## cubic Hg₂Ta₂O₇ in Fd3̄m, share: 16
PBE0 with 16% exact exchange results
band gap by PBE0 with 16% exact exchange: 1.98 eV
experimental value: band gap 1.8 eV